DFT results

Formula; Symmetry; Case; Theory; Result
Ni1 Pd3; R-3m, No. 166; -; DFT (r2SCAN); "crystallographic density Dx 11.13 g/cc; energy of cohesion 4.26 eV per atom; Fermi-level density of states 0.61 per eV per atom"
Ag1 Br5 Pd2; Fdd2, No. 43; no spin; r2SCAN+rVV10; "crystallographic density Dx 5.59 g/cc; energy of cohesion 2.76 eV per atom"
Ca3Ir4Sn4; I-43m; -; DFT (r2SCAN); "crystallographic density Dx 8.83 g/cc; energy above the convex hull of competing phases 47 meV/atom; energy of cohesion 4.90 eV per atom; Fermi-level density of states 0.67 per eV per atom"
Cd1 Cu2 S2; C222, No. 21; -; DFT (r2SCAN); "crystallographic density Dx 4.71 g/cc; energy above the convex hull of competing phases 77 meV/atom; energy of cohesion 3.33 eV per atom"
Cu1 Li1 S1; Pnma, No. 62; -; DFT (r2SCAN); "crystallographic density Dx 3.28 g/cc; energy above the convex hull of competing phases 47 meV/atom; energy of cohesion 3.63 eV per atom"
Br3 Co1 H3 O1; P63, No. 173; -; DFT (r2SCAN); "crystallographic density Dx 3.60 g/cc; energy of cohesion 3.05 eV per atom"
Ir1 Mn1; P63/mmc, No. 194; -; DFT (PBE); "crystallographic density Dx 15.03 g/cc; energy above the convex hull of competing phases 170 meV/atom; energy of cohesion 5.77 eV per atom; Fermi-level density of states 0.95 per eV per atom"
B4 S1 Zr3; P-6m2, No. 187; -; DFT (PBE); "crystallographic density Dx 6.02 g/cc; energy above the convex hull of competing phases 23 meV/atom; energy of cohesion 6.99 eV per atom; Fermi-level density of states 0.12 per eV per atom"